HSE06 run on Si-doped m-HfO2 (P21/c), 6.25 cat% Si, zero stress, one Hf30Si2O64 special quasirandom structure (SQS) (remark: not checked against measurements) finished: mean optical dielectric constant = 4.19
scalar-relativistic ωB97M-V run on an isolated pair of neutral Ne and Rb atoms, lowest electronic state found, relative to the separate atoms (remark: not checked against measurements) finished: interaction energy ΔE_int at 0.5 Å = 782.4 eV, interaction energy ΔE_int at 0.6 Å = 460.5 eV, interaction energy ΔE_int at 0.7 Å = 272.3 eV, interaction energy ΔE_int at 0.8 Å = 163.7 eV, interaction energy ΔE_int at 0.9 Å = 102.8 eV, interaction energy ΔE_int at 1 Å = 67.69 eV
r²SCAN run on monoclinic hafnium oxide, F interstitial defect, defect charge of -1 finished: QTAIM charge of a single Hf atom 2.1 Å away from the defect centre = 2.67 e, O Bader charge averaged over 2 atoms located 2.3 Å from the center of the defect = -1.27 e, QTAIM charge of a single Hf atom 2.3 Å away from the defect centre = 2.66 e, O Bader charge averaged over 2 atoms located 2.4 Å from the center of the defect = -1.31 e, QTAIM charge of a single Hf atom 2.5 Å away from the defect centre = 2.67 e, QTAIM charge of a single O atom 2.5 Å away from the defect centre = -1.35 e
HSE06 run on 4H-silicon carbide, Ga on the C site, 4H phase, h site of the C sublattice, +1 charge state, spin moment 2 μB (remark: its small supercell probably lowers the symmetry; from a small supercell, whose images affect the defect strongly) finished: dNN(Ga–Si) = 2.16 Å, Ga–Si stretching force constant for the nearest Si atom = 17.1 eV/Å², interatomic distance r(Ga–Si) to the 2nd through 3rd closest Si atoms = 2.22 Å, k_stretch(Ga–Si) for the 2nd–3rd closest Si atoms to Ga = 10.7 eV/Å², distance between Ga and its 4th closest Si neighbour = 2.22 Å, k_stretch(Ga–Si) for the 4th nearest Si = 11.5 eV/Å²
HSE06-D3(BJ) on r2SCAN+rVV10 geometries run on one CO molecule on free-standing graphene with a single-ring six-atom vacancy cluster edged by 6 C-H groups (one H per rim carbon) (remark: r2SCAN+rVV10 missed its lab check on the few such cases measured) finished: physisorption energy (negative if bound) = -0.195 eV
LAK + Boltzmann transport with a constant relaxation time run on C15 BiAu2, geometry optimized at the r²SCAN level (remark: the same calculation in r2SCAN missed its lab check on Hall coefficients for a constant mean free path) finished: ordinary Hall effect (OHE) coefficient at 295 K (weak field, negative for electrons) = 0.647 ×10⁻¹⁰ m³/C
PBEsol run on Mo [Im-3m], Zn on Mo's site next to a vacancy of Mo, in the lowest form on its migration path (remark: this method missed its lab check) finished: algebraically smallest eigenvalue of Pij, the elastic dipole tensor (positive if the crystal expands) = -14.2 eV, second-largest principal component of the elastic dipole tensor (positive if the defect expands the lattice) = -12.4 eV, maximum eigenvalue of the elastic dipole tensor Pij (positive = expansive) = -12.4 eV
transition-state theory on PBE0-D3(BJ) run on gas-phase reaction Ir(hfac)(cod) + H2 → IrH(cod) + Hhfac, cod: 1,5-cyclooctadiene, hfac: hexafluoroacetylacetonato (remark: not checked against measurements; the saddle lies below the separated products; oxidative addition wasn't searched) finished: log10 of the pseudo-first-order rate constant in s⁻¹ at 100 Pa of co-reactant and 200 °C = -10.3, log10 of the pseudo-first-order rate constant in s⁻¹ at 100 Pa of co-reactant and 300 °C = -6.5, log10 of the pseudo-first-order rate constant in s⁻¹ at 100 Pa of co-reactant and 400 °C = -3.9
r²SCAN run on diamond cubic silicon, pair made of a C interstitial defect and B at a substitutional site, charge 0, C2v symmetry, local vibrational mode: the 3rd highest of 4, an asymmetric Si-B-Si stretch finished: Δω_harm (¹¹B→¹⁰B at defect B) = 25.9 1/cm
r²SCAN run on B2 nickel monoaluminide [Pm-3m], Be on the Ni site (remark: not checked against measurements) finished: isotropic elastic dipole (positive for lattice expansion) = -0.2 eV
HSE06 on r2SCAN+rVV10 geometries run on wurtzite Al0.67Sc0.33N with 8.33% Ga on the cation sublattice, (0001)-oriented film at +3% biaxial strain, single Al28Sc16Ga4N48 special quasirandom structure, lowest unconstrained polarization-switching path found for 48 formula units finished: computed bandgap energy (at the transition state) = 3.40 eV
rev-vdW-DF2 run on I in place of one Al atom 4.7 Å below the Al-terminated θ-CuAl2(001) surface (remark: run without spin, though it may be magnetic) finished: vertical offset of I above the highest atoms of the clean substrate = -4.58 Å, I offset from the lattice site = 0.21 Å, distance between I and the closest Cu atom = 2.75 Å, distance between I and the closest Al atom = 2.86 Å, Bader charge on I = -0.59 e, Δr_max (host atoms) = 0.33 Å
scalar-relativistic PBE0 run on isolated neutral Li–Ga diatomic system, lowest electronic state found, relative to the separated-atom limit (remark: not checked against measurements) finished: interaction energy ΔE_int at 1.3 Å = 6.736 eV, interaction energy ΔE_int at 1.4 Å = 4.697 eV, interaction energy ΔE_int at 1.5 Å = 3.218 eV, interaction energy ΔE_int at 1.6 Å = 2.145 eV, interaction energy ΔE_int at 1.8 Å = 0.830 eV, interaction energy ΔE_int at 2 Å = 0.001 eV
RPBE run on S substituting for Al at the Σ5 (310)[001] symmetric tilt grain boundary in CsCl-type IrAl, one solute atom per 0.85 nm² (remark: not checked against measurements; the solute relaxes over 1 Å off that site) finished: E_seg,min (from a substitutional site in bulk IrAl, negative if bound) = -2.31 eV
rev-vdW-DF2 run on the reaction TiHF* → TiH* + F* on N/Ti-terminated TiN(100) (remark: this method missed its lab check) finished: activation energy from the adsorbed reactant = 1.66 eV
ωB97M-V/SMD//B3LYP-D4 run on hydrolytic cleavage of the silicon–nitrogen bond of the SiCN model compound Si(NH2)3-NHCH3 facilitated by aqueous H3PO4, +3 explicit H2O, 1 M etchant, associative route, 2nd alternative to the lowest route found (remark: this method missed its lab check; ωB97M-V's Si-N barriers are far below those from measured etch rates) finished: ΔG‡(25 °C, largest rise from reactants or any earlier minimum) = 54.9 kJ/mol
PBEsol ΔSCF on r2SCAN+rVV10 geometries run on hydroxylated α-cristobalite SiO2(101) (single silanols, 4.9 OH/nm²), surface O atom (bonded to Si; accepting 2 H bonds from O; 0.4 Å below the adsorbate-free surface's top heavy atom) beside reacted 1,3-dimethylimidazol-2-ylidene (turned into C5H9N2 (with H from the slab, with no bond to the surface)), areal coverage of 0.61 per square nanometer (remark: its lab check passed, but had no case like this; other products may be lower) finished: O 1s XPS binding energy referred to the vacuum level of the surface before adsorption and calibrated to a single measured peak = 535.43 eV, EB(O 1s) − EB(substrate O 1s) = -2.51 eV
HSE06 on r2SCAN geometries run on reduced-density amorphous InGaZnO4 (ρ = 5.53 g cm⁻³), Zn atom (with a share of the trapped electrons; neighbours O at 2.01, 2.01 and 2.06 Å; nearest metal Ga at 2.51 Å; 1.76 Å from the defect) at an O vacancy (charge 0; the missing O was bonded to 1 In, 2 Ga and 1 Zn; nearest metals Ga at 1.7 Å, Zn at 1.8 Å, In at 2.4 Å, Ga at 2.5 Å and Ga at 3.4 Å) (remark: such values missed their lab check; a learned potential made the glass) finished: QCC C_Q for Zn-67 = 13.9 MHz, quadrupolar asymmetry parameter ηQ = 0.78
r²SCAN run on amorphous phase of In-Ga-Zn-O with 1:1:2 cation stoichiometry, O atom (bonded to 1 In and 3 Zn; 3.07 Å from the defect) at an O vacancy (charge 0; the missing O was bonded to 1 In and 2 Ga; nearest metals Ga at 1.5 Å, Ga at 1.6 Å, In at 2.3 Å, Zn at 3.1 Å and Ga at 3.4 Å) (remark: not checked against measurements; a learned potential made the glass; with the core hole its sign may differ) finished: ΔEB(O 1s, initial state) with respect to the pristine-film O average = 0.18 eV, O 1s binding energy shift in the initial-state approximation, relative to the same atom without the defect = 0.14 eV
ωB97X-D3(BJ) run on gaseous Ir(C2H5)(acac)I(CO)2, acac: acetylacetonate finished: electric dipole magnitude = 5.03 D
B2GP-PLYP-D3(BJ)//ωB97X-D3(BJ) run on gas-phase dissociation SnMe3(NH2) → SnMe2(NH2) + CH3 (remark: not checked against measurements) finished: bond dissociation energy at 0 K = 2.79 eV
r²SCAN run on amorphous In-Ga-Zn oxide (In:Ga:Zn = 2:1:2), Zn atom (with a share of the trapped electrons; neighbours O at 1.94, 1.98 and 2.21 Å; nearest metal In at 2.71 Å; 4.77 Å from the defect) at interstitial H (charge -1; as a hydroxyl; nearest metals In at 2.6 Å, Zn at 2.7 Å, In at 2.7 Å, In at 2.7 Å and In at 2.8 Å) (remark: a learned potential made the glass; it may ionize in a larger cell; metals trap two of the electrons, and in HSE06 such forms are almost never as stable as charge +1; includes a lasting rearrangement of the glass) finished: ns(defect) − ns(no defect) within the same atom's sphere = 0.05
PBEsol run on diffusion of As along the fcc Cu Σ5 (210)[001] symmetric tilt GB (remark: the same calculation in r2SCAN missed its lab check) finished: sum of migration energy along [001] and any defect formation energy = 0.94 eV
ωB97M-V/C-PCM//B3LYP-D4 run on aq. reaction producing PH3 + InFCl2(H2O) from HF + InCl2(PH2)(H2O), purely implicit solvation in pure water, undissociated molecules at 1 M (remark: checked against only a few measurements) finished: ΔG of reaction (25 °C) = 1.9 kJ/mol